{"compound": "MoNbS₄", "space_group": "P-3m1", "method": "r2SCAN+rVV10", "density [g cm⁻³]": 4.666, "average nearest-neighbour interatomic distance [Å]": 2.439, "a [Å]": 3.256, "cell parameter along the c axis [Å]": 24.59, "mean distance d_avg of the 3 nearest atoms from the S site [Å]": 2.439}
{"compound": "FeMoHf", "space_group": "Imma", "method": "DFT-PBEsol", "density [g cm⁻³]": 11.95, "average nearest-neighbour interatomic distance [Å]": 2.647, "a [Å]": 5.046, "b lattice parameter [Å]": 5.215, "cell parameter along the c axis [Å]": 6.979, "mean distance d_avg of the 16 nearest atoms from the Hf site [Å]": 3.003}